Calculations on CoFePt in Imm2, orthorhombic with EAM (force field) yield a cell volume per atom of 12.1 A^3/atom. Calculations on the ordered Mg₀.₅Cd₀.₅S₀.₇₅Se₀.₂₅ (010) surface in Cm, monoclinic (8.2 Å film) with PBEsol yield a surface energy per unit area of 0.45 J/m². With PBEsol, we obtain for ScPd7As2 in I4/mmm a bulk modulus K of 165 GPa. With r2SCAN, we obtain for an Irᵢ× center in Ir₄La₂Si₃V in P-4m2, tetragonal (30-atom cell) a greatest distance moved by any host atom of 0.544 Å. When Al3Ta (I4/mmm) is measured, the band gap is 0 eV (metallic, no gap). With HSE06, we obtain for D022 Al₃Ta in I4/mmm, tetragonal a computed band-gap energy of 0.00 eV. Calculations on Br substituting for O (3-fold site) in orthorhombic CuGeO3 in Pmma (1 in 18) with LDA (remark: not the ground state; doubtful: the moment doesn't fit the electron count, so bands are partly filled on this k-mesh) yield a net magnetic moment of the simulation cell (spin only) of 0.799 Bohr magnetons and a largest atomic spin magnetic moment of 0.489 Bohr magnetons. Calculations on a P_S center (site 2 of 6) in PtS₆SnZr in P3m1, trigonal (1 in 24) with N12 yield a computed maximum gap around the Fermi energy of 0.355 eV and a computed HOMO-LUMO energy gap ΔE_HL of 0.000 eV. With MACE-MPA-0 (machine-learned potential), we obtain for AsGeHgP in Cc, monoclinic a modulus of rigidity (Hill average) of 17.59 GPa, a VRH-averaged elastic modulus E of 47.77 GPa, an ω_max(Γ) of the simulation cell of 307.4 cm-1, a VRH Poisson's ratio of 0.358, a polycrystalline longitudinal sound velocity of 3.511 km s⁻¹ and a polycrystalline shear wave velocity of 1.653 km s⁻¹. With r2SCAN, we obtain for a Va_Pt× center (next to 3 Ge and 10 Pt) in GePt₅ in C2/m, monoclinic (36-atom cell) an average outward movement of the atoms coordinating the defect site of -0.101 Å and a greatest distance moved by any host atom of 0.898 Å. Calculations on a 2D sheet of ordered PtS₀.₅Se₀.₇₅Te₀.₇₅ with rVV10 (remark: doubtful) yield a conduction band minimum below the vacuum level of 4.34 eV. With r2SCAN+D3(BJ)-ATM, we obtain for SbSc₅Si₂ in Fmmm, orthorhombic a density of states N(E) averaged over approximately E_F ± 0.4 eV of 1.098 states/eV per atom. With HSE03, we obtain for a Na_Y center (15-fold site) in Mn5Si3-type Si₃Y₅ (1 in 20) a density of states N(E) averaged over approximately E_F ± 0.4 eV of 0.489 states/eV per atom.